Calculated properties

Calculations on a (21-1)-oriented surface of monoclinic ordered In1.75Ga0.25O3 (C2/c, #15) (terminated by 3 O, with 2 O beneath, from the bulk band edges) with r2SCAN meta-GGA yield an ionization potential of 6.8 eV.